1. full-Heusler Ru2TaGa: DFT-r2SCAN crystal density 12.93 g/cc, cohesive energy 6.50 eV per atom, DOS at the Fermi level 0.016 per eV per atom
2. Ba10V6O25 in P-6, ion: Cu, by: interstitial, directions: 1: a learned potential (on structures that it relaxed and DFT didn't) copper interstitial migration energy along the most favorable pathway (machine-learning potential) 2.58 eV
3. trigonal Tc3CO in P-3m1: DFT-r2SCAN cell volume per atom 11.7 Å³ per atom
4. MgTaZn6 in Fm-3m, (100) surface: DFT-r2SCAN specific surface energy 1.61 J/m2
5. tetragonal Hf3Os2Sn2 in I4/mmm: DFT-r2SCAN cell volume per atom 20.4 Å³ per atom
6. monoclinic La2AlRuO6 in P21/c: DFT-r2SCAN crystal density 7.11 g/cc, decomposition energy (negative if stable) 44 meV per atom, cohesive energy 6.46 eV per atom, DOS at the Fermi level 0.04 per eV per atom
7. trigonal SrCuMgGaS4 in P31: DFT-r2SCAN cell volume per atom 22.0 Å³ per atom
8. trigonal Ti5Re4 in P-3m1: DFT-r2SCAN crystal density 11.82 g/cc, decomposition energy (negative if stable) -4 meV per atom, cohesive energy 6.39 eV per atom, DOS at the Fermi level 0.74 per eV per atom
9. monoclinic Ba3Ge8Si4O27 in C2: DFT-HSE06 ΔHf -2.32 eV per atom
10. orthorhombic Ba2Pd3 in Cmce: DFT-r2SCAN cell volume per atom 25.5 Å³ per atom
11. triclinic YBiSc2(BO3)4 in P-1: DFT-r2SCAN shear modulus of elasticity 67 GPa, E 175 GPa
12. tetragonal Sc3Rh4Hg2H in I4/mmm: DFT-r2SCAN theoretical band gap Eg 0.00 eV
13. orthorhombic TiGeTe4 in Cmc21: r2SCAN+rVV10 net spin moment 0.00 μ_B/atom
14. orthorhombic HfSnSe4 in Pmc21: r2SCAN+rVV10 sliding energy barrier 1.53 meV Å⁻², interlayer slip barrier (harder-to-shear interface if there are two) 1.53 meV Å⁻²
15. CaTiTeO6 in P21/c: DFT-r2SCAN shear modulus of elasticity 60 GPa, E 154 GPa
16. cubic Fe2TiSi in Fm-3m: derived from r2SCAN, and from the RPA on the lowest face (on RPBE's orbitals, with r2SCAN's relaxation) Griffith fracture toughness KIc from the RPA surface energy 1.56 MPa √m